Calculated properties

Within DFT-PBE, a Ni substitutional on Si (NiSi) (site 3 of 3) in ordered Zr0.25Ti0.75Si (Cmc2_1) (substitution level 1/16) is found to have a substitution energy E_sub of 0.7 eV.
A thin film exposing the (110) face of NiZn (≈12-Å-thick layer) was studied in AM05, where its electron work function equals 4.5 eV.
Within r2SCAN+D3(BJ), ordered W0.5Mo0.5STe (Cm) (remark: doubtful) is found to have a CBM effective mass of 0.64 m_0.
A 2D form of SnCdSSe (R3m) (1L nanosheet) was studied in rev-vdW-DF2 (remark: doubtful), where its electron affinity χ equals 4.7 eV.
In experiments on Cd (P63/mmc), the work function is 4.22 eV (relatively uncertain, contact potential difference). The (0001) surface of hcp elemental cadmium (7.9 Å thick film) was studied in DFT (LDA) (remark: doubtful: the k-mesh, or the interpolation on it, may be too coarse), where its electron work function equals 4.2 eV.
Within DFT (LDA), the (110) surface of zincblende boron nitride (5.1 Å thick film) is found to have an E_surf of 3.4 J/m2.
ScGaAl2N4 (Pm) was studied in DFT-PBEsol, where its static dielectric constant ε0 equals 11.
CoPdNi (I4mm) was studied in DFT-PBEsol, where its bulk modulus B equals 218 GPa.
Within DFT-HSE06, YSc2N3 (Immm) is found to have a calculated minimum direct energy gap of 1.613 eV.
Within DFT-PBEsol, the (11-20) surface of Sn2CGe (R3m) (3.9 Å thick film) is found to have an electron affinity χ of 4.1 eV.
Within DFT-PBEsol, the (0001) surface of Fe3Sn (P6_3/mmc) (8.5 Å thick film) is found to have an electron spin polarization in an energy window around EF of -36.61 % and a largest local spin magnetic moment μ_spin of 2.449 μ_B.
HfZrNbN3 (Imm2) was studied in DFT (LDA), where its electronic DOS in a window of about ±0.4 eV centered on the Fermi energy equals 0.333 states/eV per atom.
ordered Hf0.75Zr0.25S2 (P2/m) was studied in PET-MAD-S 1.6+D3(BJ) (machine-learned potential), where its cell volume per atom equals 22 Å³/atom.
Br substituting for Cl in CsCl (Pm-3m) (1 in 16) was studied in PET-OMat-S (machine-learned potential), where its substitution energy E_sub equals 0.4 eV.
Within DFT-PBE, Ag2TaSbO6 (R-3) (remark: doubtful: the cell and its end members may not have kept one structure) is found to have an enthalpy of mixing ΔH_mix from the R-3c end members AgTaO3 and AgSbO3 of -4.764 meV per atom.
Within DFT-PBE, BaNbSbO6 (P312) is found to have a CBM effective mass of 0.66 m_0.
Within DFT (LDA), the (110) surface of AuCu2Sn3 (C2/m) (8.2 Å thick film) is found to have an electronic DOS in a window of about ±0.2 eV centered on the Fermi energy of 0.462 states/eV per atom.
The (11-20) surface of titanium monoaluminide (P-6m2) (5.7 Å thick film) was studied in MACE-MPA-0 (machine-learned potential), where its E_surf equals 1.5 J/m2.
Within DFT (LDA), a Cd substitutional on In (CdIn) in InAlO3 (R3c) (substitution level 1/8) (remark: doubtful: the moment doesn't fit the electron count, so bands are partly filled on this k-mesh) is found to have a calculated width of the largest electronic gap close to EF of 2.496 eV and a calculated electronic gap between occupied and empty levels of 0.000 eV.
The (11-20) surface of KSr2AsI2 (P-6m2) (4.5 Å thick film) was studied in PBEsol+D3(BJ), where its calculated minimum direct energy gap equals 1.584 eV.
Within DFT-PBEsol, the (11-20) surface of SrAgCuSi (R3m) (4.2 Å thick film) is found to have an electron work function of 3.2 eV.
The (100) surface of PdAuSn8 (C222) (13.2 Å thick film) was studied in DFT-PBE, where its electron work function equals 4.2 eV.
The (110) surface of α-zinc(II) chloride (6.2 Å thick film) was studied in SevenNet-l3i5 (machine-learned potential), where its E_surf equals 0.2 J/m2.
The (100) surface of ordered Zr0.5Hf0.5Se2 (I-4m2) (7.9 Å thick film) was studied in DFT-PBEsol, where its E_surf equals 0.4 J/m2.
Within DFT-HSE06, the (110) surface of B1 scandium(III) nitride (9.6 Å thick film) is found to have an IP of 3.9 eV.
Within DFT-PBE, the (11-20) surface of AuAg (P-6m2) (7.2 Å thick film) (remark: doubtful) is found to have an electronic DOS in a window of about ±0.2 eV centered on the Fermi energy of 0.337 states/eV per atom.
Within PW91, Ca4SbAsSe (P3m1) (remark: doubtful) is found to have a directional harmonic mean hole mass ⟨1/mh*⟩⁻¹ of 4.386 m_0.
Within HSEsol, a Bi substitutional on Ca (BiCa) in ordered Sr0.5Ca0.5TiO3 (I-42m) (substitution level 1/4) is found to have a calculated electronic gap between occupied and empty levels of 0.000 eV and a largest local spin magnetic moment μ_spin of 0.139 μ_B.
Within DFT (LDA), the (11-20) surface of ordered Ge0.75Si0.25 (R3m) (H-terminated 9.9 Å slab) is found to have an electron affinity χ of 3.7 eV.
CoNiCu (Imm2) was studied in PW91, where its magnetic moment equals 0.7 μ_B/atom.
An As substitutional on Se (AsSe) in a sheet of ordered MoSSe0.5Te0.5 (25% As doping) was studied in DFT-PBE, where its thickness d from the bottommost to the topmost atom equals 3.440 Å, its doped-site bond distance d_avg, averaged over the 3 nearest neighbours equals 2.583 Å and its per-atom area change ΔA/A0 equals 1.105 %.
A 2D form of In2GaSeS3 (P3m1) (2 ML) was studied in r2SCAN+D3(BJ), where its average nearest-neighbour interatomic distance equals 2.454 Å, its thickness d from the bottommost to the topmost atom equals 22.55 Å and its mean spacing of neighbouring layers equals 12.84 Å.